## amorphous In-Zn-O with In:Zn = 1:2, O atom (neighbours Zn at 1.94 Å (which has 3 O), Zn at 2.03 Å (4 O), In at 2.19 Å (6 O), In at 2.28 Å (6 O); 2.77 Å from the defect) at an O vacancy holding one H (charge -1; as H on metal; the missing O was bonded to 4 Zn; nearest metals Zn at 1.8 Å, Zn at 1.8 Å, Zn at 2.0 Å, Zn at 2.1 Å and Zn at 2.9 Å)
r2SCAN ΔSCF results
remark: not checked against measurements; a learned potential made the glass; it may ionize in a larger cell; metals trap two of the electrons, and in HSE06 such forms are almost never as stable as charge +1; without the cell's charged background, about 0.2 eV higher per unit of positive charge
O 1s chemical shift in binding energy, referenced to the average of all O sites in the defect-free film: 0.23 eV

## bare In0.5Ga0.5As(110), O atom (bonded to C, and to Ga of the surface) of intact adsorbed HCOOH, coverage 0.69 per nm²
PBEsol ΔSCF on r2SCAN+rVV10 geometries results
remark: not checked against measurements; the alloy is an ordered stand-in; less sure, as electrons probably drifted into a level that the hole pulls down
O 1s XPS chemical shift referenced to the O atom bonded to C in the free HCOOH molecule: -1.19 eV

## a-InGaZnO (In:Ga:Zn = 1:4:1), O atom (neighbours Ga at 1.81 Å (which has 4 O), Ga at 1.92 Å (6 O), Ga at 1.94 Å (5 O)), defect-free, quenched sample 4
LAK ΔSCF on r2SCAN geometries results
remark: not checked against measurements; a learned potential made the glass
O 1s chemical shift in binding energy, referenced to the average of all O sites in the defect-free film: 0.15 eV

## bixbyite In$_{2}$O$_{3}$ in Ia$\bar{3}$, pair made of a hafnium dopant on an indium site and a gallium dopant on an indium site, charge +1, on the In site with 6 O at 2.18 Å and the In site with 6 O at 2.13 to 2.23 Å, atom: O with 1 Hf at 2.06 Å, 1 Ga at 2.13 Å and 2 In at 2.28 to 2.29 Å, 2.1 Å from the defect
PBEsol ΔSCF on r2SCAN geometries results
remark: such values missed their lab check
binding-energy shift of the O 1s photoemission peak from its position in the defect-free material: 0.39 eV

## amorphous Ga-Zn oxide (Ga:Zn = 1:2), O atom (neighbours Ga at 1.88 Å (which has 4 O), Zn at 1.90 Å (3 O), Zn at 1.94 Å (4 O), Zn at 2.31 Å (5 O); 2.48 Å from the defect) at an O vacancy holding one H (charge +1; as H on metal; the missing O was bonded to 1 Ga and 2 Zn; nearest metals Ga at 1.7 Å, Zn at 2.0 Å, Zn at 2.1 Å, Ga at 3.0 Å and Zn at 3.4 Å)
LAK ΔSCF on r2SCAN geometries results
remark: not checked against measurements; a learned potential made the glass; without the cell's charged background, about 0.2 eV higher per unit of positive charge
O 1s chemical shift in binding energy, referenced to the average of all O sites in the defect-free film: 0.29 eV

## amorphous Ga-Zn-O with Ga:Zn = 1:1, O atom (neighbours Zn at 1.98 Å (which has 4 O), Zn at 1.98 Å (4 O), Zn at 2.01 Å (4 O), Zn at 2.03 Å (4 O); 2.69 Å from the defect) at an O vacancy (charge +2; the missing O was bonded to 1 Ga and 2 Zn; nearest metals Zn at 1.9 Å, Ga at 2.4 Å, Zn at 2.4 Å, Ga at 2.7 Å and Zn at 2.8 Å)
r2SCAN ΔSCF results
remark: not checked against measurements; a learned potential made the glass; without the cell's charged background, about 0.2 eV higher per unit of positive charge
O 1s chemical shift in binding energy, referenced to the average of all O sites in the defect-free film: -0.18 eV

## Al$_{2}$O$_{3}$ film on the Ga-terminated GaSb(001) substrate, O atom (bonded to 3 Al at 1.77 to 1.93 Å; 4.6 Å into the amorphous Al2O3 from the interface) in a stack
HSE06 ΔSCF results
remark: atoms' shifts narrowly missed their lab check; one small model of the interface
ΔE$_{B}$(O 1s) referenced to the average line position inside the a-Al$_{2}$O$_{3}$ layer: 0.57 eV

## amorphous HfO2 on amorphous In3GaZn2O8, O atom (bonded to 3 Hf at 2.04 to 2.31 Å; 5.0 Å from the defect's centre; 4.2 Å into the amorphous HfO2 from the interface) at an O vacancy (charge 0; 0.4 Å into the amorphous HfO2 from the interface) in a stack
r2SCAN ΔSCF on HSE06 geometries results
remark: atoms' shifts narrowly missed their lab check; one small model of the interface
E$_{B}$(O 1s, with defect) − E$_{B}$(O 1s, same atom without defect): 0.05 eV

## TiN(001)/a-Al$_{2}$O$_{3}$/TiN(001) stack, O atom (bonded to 3 Al at 1.77 to 1.87 Å; 3.3 Å from the defect's centre; 5.4 Å into the amorphous Al2O3 from the electrode's outer plane) at an O vacancy (2.2 Å into the amorphous Al2O3 from the electrode's outer plane) in a stack
LAK ΔSCF on r2SCAN geometries results
remark: atoms' shifts narrowly missed their lab check; one small model of the interface; the stack has a lower, rebuilt form; the shift's zero is unsure by a few tenths of an eV
O 1s XPS peak shift toward higher binding energy relative to the mean line of defect-free a-Al$_{2}$O$_{3}$ at 3–5.5 Å from the metal: -0.19 eV

## amorphous In-Ga-O with In:Ga = 3:1, O atom (neighbours In at 2.06 Å (which has 5 O), In at 2.14 Å (5 O), In at 2.36 Å (6 O), In at 2.42 Å (6 O); 3.62 Å from the defect) at an O vacancy (charge +2; the missing O was bonded to 4 In; nearest metals In at 2.1 Å, In at 2.2 Å, In at 2.4 Å, In at 2.6 Å and In at 3.5 Å)
r2SCAN ΔSCF results
remark: not checked against measurements; a learned potential made the glass; the structure isn't a minimum in HSE06; without the cell's charged background, about 0.2 eV higher per unit of positive charge
O 1s chemical shift in binding energy, referenced to the average of all O sites in the defect-free film: 0.20 eV

## amorphous In-Zn-O with In:Zn = 2:1, O atom (neighbours In at 2.10 Å (which has 5 O), In at 2.11 Å (3 O), In at 2.29 Å (6 O); 2.41 Å from the defect) at an O vacancy (charge 0; the missing O was bonded to 4 In; nearest metals In at 1.7 Å, In at 2.4 Å, In at 2.5 Å, In at 2.8 Å and Zn at 3.7 Å)
r2SCAN ΔSCF results
remark: not checked against measurements; a learned potential made the glass; includes a lasting rearrangement of the glass
O 1s chemical shift in binding energy, referenced to the average of all O sites in the defect-free film: -0.50 eV

## monoclinic ZrO$_{2}$ in P2$_{1}$/c, pair made of a missing oxygen atom and a scandium dopant on a zirconium site, charge -1, on the O site with 4 Zr at 2.15 to 2.27 Å, atom: O with 2 Zr at 2.03 to 2.12 Å and 1 Sc at 2.05 Å, 2.0 Å from the defect
r2SCAN ΔSCF results
remark: such values missed their lab check
O 1s core-level shift relative to the same site in the perfect crystal: -0.46 eV
O 1s core-level shift with respect to the site-averaged pristine bulk value: -0.68 eV
initial-state contribution to the O 1s core-level shift relative to the same site in the perfect crystal: -0.42 eV
final-state term of the O 1s CLS (referenced to the equivalent site in the defect-free bulk): -0.04 eV